Computed values

- PbGeSi₁₄ (#111), neutral Pb self-interstitial, simulation box of 32 atoms: DFT (PBEsol) max. displacement of host atoms 2.061 Å
- pyrite-type platinum diphosphide (#205), neutral interstitial Li atom, simulation box of 24 atoms: DFT (PBEsol) max. displacement of host atoms 0.306 Å
- hcp lithium, neutral Li self-interstitial, simulation box of 48 atoms: DFT (PBE) max. displacement of host atoms 0.453 Å
- HfMoN₂ (#187), neutral interstitial H atom, simulation box of 36 atoms: DFT (PBEsol) max. displacement of host atoms 0.067 Å
- silicon diselenide (SiSe₂) (#72), neutral interstitial F atom, simulation box of 36 atoms: PBE+D3(BJ) max. displacement of host atoms 0.645 Å
- Hf6Al2CN (C2/m), neutral Hf vacancy (next to 1 C and 1 N), 30-atom cell: r2SCAN meta-GGA max. displacement of host atoms 0.108 Å
- ordered W₀.₂₅Mo₀.₇₅N (#164), neutral N self-interstitial, simulation box of 32 atoms: r2SCAN meta-GGA max. displacement of host atoms 0.519 Å
- ordered Zr₀.₅Ti₀.₅Si₂ (#22), neutral interstitial B atom, simulation box of 36 atoms: DFT (PBEsol) max. displacement of host atoms 0.360 Å
- MgCd₃Se₂Te₂ (#6), neutral Te self-interstitial, simulation box of 32 atoms: DFT (PBEsol) max. displacement of host atoms 1.428 Å
- SiS2-type beryllium bromide, neutral interstitial Xe atom, simulation box of 30 atoms: r²SCAN+D3(BJ) max. displacement of host atoms 1.727 Å
- GaAlSb2 (Pm), neutral Li interstitial, 24-atom cell: DFT (PBEsol) max. displacement of host atoms 0.109 Å
- zinc-blende ZnSe (#216), neutral Zn self-interstitial, simulation box of 32 atoms: DFT (PBEsol) max. displacement of host atoms 0.103 Å
- A15 Nb3Sn (Pm-3n), neutral C interstitial, 32-atom cell: DFT (PBE) max. displacement of host atoms 0.140 Å
- Ba₂TiNbO₆ (#123), neutral Ba self-interstitial, simulation box of 30 atoms: DFT (PBEsol) max. displacement of host atoms 0.536 Å
- zirconium nitride (ZrN) (#139), neutral interstitial H atom, -0.75% biaxial strain in the (001) plane, 32-atom supercell: DFT (PBE) max. displacement of host atoms 0.133 Å
- MgCdGa₂Al₂O₈ (#44), neutral interstitial Li atom, simulation box of 28 atoms: r2SCAN meta-GGA max. displacement of host atoms 1.271 Å
- ordered Ta₀.₂₅Nb₀.₇₅ (#225), neutral interstitial H atom, simulation box of 32 atoms: DFT (PBE) max. displacement of host atoms 0.082 Å
- ordered Cd₀.₂₅Zn₀.₇₅O (#38), neutral O self-interstitial, simulation box of 32 atoms: DFT (PBEsol) max. displacement of host atoms 0.568 Å
- Hf₂SSeTe₂ (#156), neutral interstitial F atom, simulation box of 24 atoms: PBE+D3(BJ) max. displacement of host atoms 0.405 Å
- Na₂CuF₄ (#14), neutral vacancy on the F sublattice (3-fold site), simulation box of 28 atoms: DFT (PBEsol) max. displacement of host atoms 0.489 Å
- Ge₅Si (#146), neutral Ge self-interstitial, simulation box of 24 atoms: DFT (PBE) max. displacement of host atoms 0.115 Å
- wurtzite GaP (P63mc), neutral H interstitial, 36-atom cell: DFT (PBEsol) max. displacement of host atoms 0.481 Å
- FeB-type hafnium monosilicide, neutral Hf self-interstitial, simulation box of 32 atoms: r2SCAN meta-GGA max. displacement of host atoms 2.353 Å
- ordered In₀.₁₂₅Ga₀.₈₇₅Se (#156), neutral interstitial Li atom, simulation box of 48 atoms: PBE+D3(BJ) max. displacement of host atoms 0.196 Å
- Li3AsO4 (Pmn21), neutral O vacancy (site 3 of 3), 32-atom cell: r2SCAN meta-GGA max. displacement of host atoms 0.305 Å
- CuAu-ordered GaP₀.₅As₀.₅, neutral interstitial O atom, simulation box of 32 atoms: DFT-LDA max. displacement of host atoms 0.490 Å
- MnP-type palladium monogermanide, neutral interstitial N atom, simulation box of 32 atoms: DFT (PBEsol) max. displacement of host atoms 0.503 Å
- ilmenite-type LiNbO3 (R-3), neutral Cu interstitial, 40-atom cell: DFT (PBEsol) max. displacement of host atoms 0.361 Å
- Al2AsP (P-4m2), neutral O interstitial, 32-atom cell: DFT (PBEsol) max. displacement of host atoms 0.437 Å
- Hf₅C₂N₃ (#12), neutral interstitial B atom, simulation box of 30 atoms: DFT (PBEsol) max. displacement of host atoms 0.488 Å
- Ga2NAs (P3m1), neutral As interstitial, 32-atom cell: DFT (PBE) max. displacement of host atoms 2.172 Å
- α-magnesium chloride, neutral interstitial Li atom, simulation box of 36 atoms: PBE+D3(BJ) max. displacement of host atoms 0.095 Å